compound  symmetry  method  remark  electronic DOS in a window of about ±0.4 eV centered on the Fermi energy [states/eV per atom]
Zr3Pt2AuAl3  P31m, #157  HISS  -  0.364
HfRu2FeC  P4/mmm, #123  DFT-HSE06  doubtful: a missing or small moment may come from starting with too little spin, or none  0.245